Calculated properties

BaGe<sub>2</sub>O<sub>6</sub>Pb (space group Fm-3m) / MACE-MPA-0 (machine-learned potential) / polycrystalline longitudinal elastic wave velocity v<sub>l</sub> 5.950 km/s / polycrystalline shear wave velocity 3.385 km/s / Debye temperature from elastic constants 485.0 K
Al<sub>3</sub>LaPt<sub>2</sub> (space group P6/mmm) / PBEsol / bulk modulus B<sub>0</sub> 130 GPa
AlSiTa<sub>4</sub> (space group I422) / HSE06 / average DOS within approximately ±0.4 eV of the Fermi level 0.453 states/eV per atom
C<sub>5</sub>Mo<sub>2</sub>Si<sub>3</sub> (space group R3m), (0001)-plane biaxial strain: -1% / r²SCAN / unit cell dimension a 3.077 Å / c-axis length 40.65 Å / volumetric mass density 5.025 g/cc / mean NN distance 1.915 Å / min. C–1NN distance 1.874 Å / maximum first-shell bond length around carbon 2.119 Å
W3VSi2C6 (space group P3m1) / r²SCAN / ΔE<sub>f</sub> 0.2 eV atom⁻¹
V<sub>10</sub>CrMo (space group C2/m) / PBEsol (remark: doubtful: it relaxed to a cell whose proportions differ from the given one's by over 8%) / bulk modulus B<sub>0</sub> 209 GPa
MgHg3SeTe2S (space group Pm) / LDA / mean atomic volume 29 Å^3/atom
wurtzite BeTe, (0001)-plane biaxial strain: +2.4% / PBEsol+D3 / calculated E<sub>g</sub> 2.5 eV; vs lab value: unstrained BeTe (zinc blende, F-43m): band gap 2.8 eV (300 K, indirect, optical reflection)
NiSi<sub>4</sub>Ti (space group P4/mmm) / HSE06 / average DOS within approximately ±0.2 eV of the Fermi level 0.284 states/eV per atom
CdSeTeZn (space group Pmm2), (001)-plane biaxial strain: +2% / Hartree-Fock / calculated smallest direct gap 7.331 eV
Hg<sub>4</sub>S<sub>3</sub>Se (space group Pmm2) / r²SCAN / ΔE<sub>f</sub> -0.2 eV atom⁻¹
CMo<sub>2</sub> (space group P-31m) / PBEsol+DMFT / long-time d-shell moment in the paramagnet (maximum over sites) 0.080 μ_B / largest equal-time local magnetic moment of any d shell 1.748 μ_B / QP mass enhancement 1.107